DFT results

Compound & Symmetry & Theory & Remark & Mixing enthalpy with respect to P4/mmm V$_{2}$RhPt and P4/mmm Ti$_{2}$RhPt [meV atom⁻¹] \\
\hline
orthorhombic PtRhVTi & Pmmm & r2SCAN+SOC & doubtful: it includes the strain energy of another functional's geometry & 27.21 \\